monoclinic Ba2TaN3 (space group C2/c, no. 15) / DFT-r2SCAN / theoretical aV (lowest direct gap) 0.82 eV / bulk modulus −V(∂P/∂V) 65.3 GPa
triclinic Rb2Ni(H2P2O7)2·2H2O (space group P-1, no. 2) / r²SCAN+U / theoretical aV (lowest direct gap) -0.79 eV / logarithmic volume derivative of the magnetic moment -0.02 / bulk modulus −V(∂P/∂V) 22.9 GPa
rhombohedral BaAl2As2O7 (space group R32, no. 155) / DFT-r2SCAN / theoretical aV (lowest direct gap) 0.04 eV / bulk modulus −V(∂P/∂V) 66.6 GPa
monoclinic Ce2SiS5 (space group P21/c, no. 14) / DFT-r2SCAN / theoretical aV (lowest direct gap) -0.97 eV / bulk modulus −V(∂P/∂V) 60.6 GPa
rhombohedral LaSbO3 (space group R3m, no. 160) / DFT-r2SCAN / theoretical aV (lowest direct gap) 2.39 eV / bulk modulus −V(∂P/∂V) 31.9 GPa
tetragonal ZnTe (space group P42/mnm, no. 136) / r²SCAN+rVV10 / theoretical aV (lowest direct gap) -4.79 eV / bulk modulus −V(∂P/∂V) 46.9 GPa [experimental value: ZnTe (zincblende, F-43m): bulk modulus = 51 GPa]
Ti2Ni-type Hf2Pt / DFT-r2SCAN / theoretical aV (lowest direct gap) 1.18 eV / bulk modulus −V(∂P/∂V) 160 GPa
BaLaGa3O7 (space group Cmm2) / DFT-r2SCAN / theoretical aV (lowest direct gap) -2.89 eV / bulk modulus −V(∂P/∂V) 105 GPa
NaInGe2O6 (space group C2/c) / DFT-r2SCAN / theoretical aV (lowest direct gap) -3.67 eV / bulk modulus −V(∂P/∂V) 81.2 GPa
monoclinic Co3Mn(PO4)4 (space group Pm, no. 6) / r²SCAN+U / theoretical aV (lowest direct gap) 3.75 eV / logarithmic volume derivative of the magnetic moment 0.12 / bulk modulus −V(∂P/∂V) 60.2 GPa
triclinic In2O(AsO4) (space group P-1, no. 2) / DFT-r2SCAN / theoretical aV (lowest direct gap) -6.78 eV / bulk modulus −V(∂P/∂V) 87.7 GPa
orthorhombic Ge2SeS (space group Pmc21, no. 26) / r²SCAN+rVV10 / theoretical aV (lowest direct gap) 1.06 eV / bulk modulus −V(∂P/∂V) 26.1 GPa
rhombohedral ZnMnSeS (space group R3m, no. 160) / DFT-r2SCAN / theoretical aV (lowest direct gap) -3.22 eV / logarithmic volume derivative of the magnetic moment 0.18 / bulk modulus −V(∂P/∂V) 63.1 GPa
orthorhombic LaCrOS2 (space group Pnma, no. 62) / DFT-r2SCAN / theoretical aV (lowest direct gap) 3.66 eV / logarithmic volume derivative of the magnetic moment 0.30 / bulk modulus −V(∂P/∂V) 97.1 GPa
β-Ba3Ge4 (space group P42/mnm, no. 136) / DFT-r2SCAN / theoretical aV (lowest direct gap) 2.02 eV / bulk modulus −V(∂P/∂V) 33.9 GPa
orthorhombic HgP2 (space group Pna21, no. 33) / DFT-r2SCAN / theoretical aV (lowest direct gap) -3.84 eV / bulk modulus −V(∂P/∂V) 62.4 GPa